DFT results

Formula, Symmetry, Case, Method, Remark, low-frequency dielectric constant, observed
tetragonal ZnAl₂Se₄, "P4̄2m, no. 111", under uniaxial strain of +1.5% in the [110] direction, PBEsol, -, 9, -
orthorhombic Ge₂N₂O, "Cmc2₁, no. 36", (001) plane strained biaxially by -0.8%, r2SCAN, -, 7, -
tetragonal ordered Cd₀.₄Zn₀.₆Se, "I4̄m2, no. 119", -, PBEsol, doubtful, 11, -
monoclinic ordered Mg₀.₂₅Zn₀.₂₅Cd₀.₅Te, "Cm, no. 8", (010) plane strained biaxially by -3%, PBEsol, doubtful, 10, -
tetragonal ordered MgS₀.₈Te₀.₂, "I4̄m2, no. 119", "+2% biaxial strain in (001), no Poisson relaxation", r2SCAN, -, 7, -
rhombohedral NaBiHf₂O₆, "R3, no. 146", "+3% uniaxial deformation along [112̄0], cell otherwise fixed", r2SCAN, -, 36, -
rhombohedral AgSnP, "R3m, no. 160", -, PBEsol, -, 12, -
cubic ordered Hg₀.₂₅Zn₀.₇₅Se, "P4̄3m, no. 215", -, r2SCAN, doubtful: two programs disagree under PBEsol, 12, -
cubic Ba₂SrWO₆, "Fm3̄m, no. 225", -, r2SCAN, -, 92, -
rhombohedral Sc₂PbHfO₆, "R3, no. 146", -, PBEsol, -, 26, -
BeMg2CdTe4, P-42m, -, r2SCAN, -, 9, -
rhombohedral PtHgF₆, "R3̄, no. 148", -, PBEsol, -, 7, -
rock-salt AgBr, Fm-3m, -, LDA, -, 13, "static permittivity = 13.1 (rock-salt, at 1 MHz)"
hexagonal LuCuO₂, "P6₃/mmc, no. 194", (101̄0) plane strained biaxially by -0.5%, PBEsol, -, 11, -
Rb2KCu3Cl6, C2/m, -, PBEsol, -, 4, -
monoclinic ordered Sc₀.₂₅In₀.₅Ga₀.₂₅N, "C2/m, no. 12", -, PBEsol, doubtful, 65, -